pristine rhodium (111) substrate, surface Rh atom (bonded to H and 9 Rh, and to Si of the adsorbate; 0.1 Å above the adsorbate-free surface's top heavy atom; one of 3 alike) beside reacted SiH3Cl (split into ClSi (on Rh) and 3 × H (on Rh)), at a coverage of 1.01/nm² by RPBE ΔSCF on r2SCAN+rVV10 geometries (remark: its lab check passed, but had no case like this; other products may be lower) => Fermi-referenced Rh 3d5/2 XPS binding energy calibrated to a single measured peak 307.03 eV, XPS chemical shift of Rh 3d5/2 from the substrate component -0.19 eV